transition-state theory on rev-vdW-DF2//r²SCAN+rVV10 (no better than guessing on published processes) predicts that the initial uptake of HfCl4 after the inhibitor aniline (100 Pa; a full layer wherever it stays) on clean (001) surface of C54-phase TiSi₂ compared with an amorphous SiO₂ surface bearing 4.1 OH/nm² (gas-phase precursor at a pressure of 10 Pa) (remark: this method missed its lab check on sticking probabilities; first steps on ideal surfaces, not a film's selectivity; one patch of a glass that a learned potential made; the limits are for a further step that takes 1 s or no time; the slab has a lower form; this approach missed its lab check on selectivity; uptake on TiSi2(001) is rough) has a lower limit of log10 of the uptake rate on TiSi2(001) over that on SiO2 (150 °C) of -37.0, a lower limit of log10 of the uptake rate on TiSi2(001) over that on SiO2 (250 °C) of -32.9, a lower limit of log10 of the uptake rate on TiSi2(001) over that on SiO2 (350 °C) of -29.8, a upper limit of log10 of the uptake rate on TiSi2(001) over that on SiO2 (150 °C) of -21.8, a upper limit of log10 of the uptake rate on TiSi2(001) over that on SiO2 (250 °C) of -18.2 and a upper limit of log10 of the uptake rate on TiSi2(001) over that on SiO2 (350 °C) of -15.3.